DFT results

LAK on r²SCAN geometries predicts that an O atom (bonded to 3 In; 2.81 Å from the defect) at two interstitial H from a split H2 (charge 0; as one H on metal and a hydroxyl; the metals nearest to either H are In at 1.9 Å, In at 2.1 Å, In at 2.6 Å, In at 2.6 Å and In at 3.1 Å) in amorphous In2O3 (remark: such values missed their lab check; a learned potential made the glass; includes a lasting rearrangement of the glass) has a ¹⁷O quadrupole coupling constant (C_Q) of 2.49 MHz. r2SCAN meta-GGA predicts that an O atom (bonded to 2 In and 1 Ga; 3.00 Å from the defect) at interstitial H (charge -1; as H on metal; nearest metals Ga at 1.7 Å, In at 1.8 Å, Ga at 2.7 Å, In at 3.1 Å and Ga at 3.3 Å) in amorphous indium gallium oxide with an atomic In:Ga ratio of 1:1 (remark: such values missed their lab check; a learned potential made the glass; usually not the lowest form at this charge; includes a lasting rearrangement of the glass) has a ¹⁷O quadrupole coupling constant (C_Q) of 5.98 MHz and a η (EFG) of 0.46. r2SCAN meta-GGA predicts that an O atom (neighbours Ga at 1.87 Å (which has 4 O), Ga at 1.88 Å (5 O), Ga at 1.89 Å (4 O); 2.45 Å from the defect) at an O vacancy (charge 0; the missing O was bonded to 2 Ga and 1 Zn; nearest metals Ga at 1.3 Å, Zn at 1.8 Å, Ga at 2.4 Å, Ga at 2.9 Å and Zn at 3.5 Å) in amorphous gallium zinc oxide with an atomic Ga:Zn ratio of 5:1 (remark: such values missed their lab check; a learned potential made the glass) has a ¹⁷O quadrupole coupling constant (C_Q) of 5.05 MHz and a η (EFG) of 0.52. LAK on r²SCAN geometries gives an O atom (neighbours In at 2.15 Å (which has 5 O), In at 2.24 Å (6 O), In at 2.37 Å (4 O), In at 2.45 Å (6 O); 3.46 Å from the defect) at an O vacancy holding one H (charge -1; as H on metal; the missing O was bonded to 3 In; nearest metals In at 1.7 Å, In at 1.9 Å, In at 2.3 Å, Zn at 3.0 Å and In at 3.8 Å) in amorphous indium zinc oxide with an atomic In:Zn ratio of 5:1 (remark: such values missed their lab check; a learned potential made the glass; it may ionize in a larger cell; metals trap two of the electrons, and in HSE06 such forms are almost never as stable as charge +1) a ¹⁷O quadrupole coupling constant (C_Q) of -2.97 MHz and a η (EFG) of 0.49. LAK on r²SCAN geometries gives an O atom (bonded to 1 In, 1 Ga and 1 Zn; to 1 In, 1 Ga and 2 Zn without the defect; 3.60 Å from the defect) at an O vacancy (charge +2; the missing O was bonded to 1 Ga and 3 Zn; nearest metals Zn at 1.7 Å, Zn at 2.4 Å, Ga at 2.4 Å, Zn at 3.0 Å and Ga at 3.3 Å) in amorphous 1:1:2 indium-gallium-zinc oxide (remark: such values missed their lab check; a learned potential made the glass; includes a lasting rearrangement of the glass) a ¹⁷O quadrupole coupling constant (C_Q) of 5.29 MHz. LAK on r²SCAN geometries gives an O atom (bonded to 1 Ga and 2 Zn at 1.82 to 1.92 Å) in amorphous gallium zinc oxide with an atomic Ga:Zn ratio of 2:1 (defect-free, melt-quenched sample 4) (remark: such values missed their lab check; a learned potential made the glass; the sign means little, as η is near 1) a ¹⁷O quadrupole coupling constant (C_Q) of -3.74 MHz. LAK on r²SCAN geometries predicts that an O atom (bonded to 2 In and 2 Zn; 3.16 Å from the defect) at an O vacancy (charge +2; the missing O was bonded to 2 Ga and 1 Zn; nearest metals Ga at 1.7 Å, Ga at 2.3 Å, Zn at 2.5 Å, Ga at 3.4 Å and Zn at 3.7 Å) in amorphous 2:3:1 indium-gallium-zinc oxide (remark: such values missed their lab check; a learned potential made the glass; includes a lasting rearrangement of the glass) has a ¹⁷O quadrupole coupling constant (C_Q) of 2.12 MHz. r²SCAN with semicore states gives an O atom (bonded to 1 In and 3 Zn at 1.94 to 2.20 Å) in amorphous indium zinc oxide with an atomic In:Zn ratio of 2:1 (defect-free, melt-quenched sample 7) (remark: such values missed their lab check; a learned potential made the glass) a ¹⁷O quadrupole coupling constant (C_Q) of 3.73 MHz. r2SCAN meta-GGA predicts that an O atom (bonded to 1 In and 2 Ga; 3.53 Å from the defect) at interstitial H (charge -1; as a hydroxyl; nearest metals Ga at 2.3 Å, Ga at 2.7 Å, Ga at 2.7 Å, Ga at 2.7 Å and In at 2.8 Å) in amorphous indium gallium oxide with an atomic In:Ga ratio of 1:5 (remark: such values missed their lab check; a learned potential made the glass; metals trap two of the electrons, and in HSE06 such forms are almost never as stable as charge +1; includes a lasting rearrangement of the glass) has a ¹⁷O quadrupole coupling constant (C_Q) of 5.74 MHz and a η (EFG) of 0.44. HSE06 on r²SCAN geometries gives an O atom (bonded to 2 In and 1 Zn; 2.72 Å from the defect) at an O vacancy holding one H (charge -1; as H on metal; the missing O was bonded to 3 In and 1 Zn; nearest metals In at 2.0 Å, In at 2.0 Å, Zn at 2.3 Å, In at 2.7 Å and Zn at 3.2 Å) in amorphous 4:2:3 indium-gallium-zinc oxide (remark: such values missed their lab check; a learned potential made the glass; it may ionize in a larger cell; metals trap two of the electrons, and in HSE06 such forms are almost never as stable as charge +1) a ¹⁷O quadrupole coupling constant (C_Q) of 5.19 MHz. r2SCAN meta-GGA predicts that an O atom (bonded to 2 Ga and 1 Zn; 3.11 Å from the defect) at an O vacancy (charge 0; the missing O was bonded to 3 Ga and 1 Zn; nearest metals Ga at 1.4 Å, Ga at 1.8 Å, Ga at 2.4 Å, Zn at 2.5 Å and Ga at 3.7 Å) in amorphous 1:4:1 indium-gallium-zinc oxide (remark: such values missed their lab check; a learned potential made the glass) has a ¹⁷O quadrupole coupling constant (C_Q) of 4.23 MHz and a η (EFG) of 0.61. LAK on r²SCAN geometries predicts that an O atom (of a hydroxyl; neighbours In at 2.20 Å (which has 6 O), In at 2.21 Å (5 O); H at 1.002 Å; 1.0 Å from the defect) at interstitial H (charge +1; as a hydroxyl; nearest metals In at 2.4 Å, In at 2.6 Å, Ga at 3.0 Å, In at 3.1 Å and In at 3.3 Å) in amorphous 3:2:1 indium-gallium-zinc oxide (remark: such values missed their lab check; a learned potential made the glass) has a ¹⁷O quadrupole coupling constant (C_Q) of 4.77 MHz and a η (EFG) of 0.77.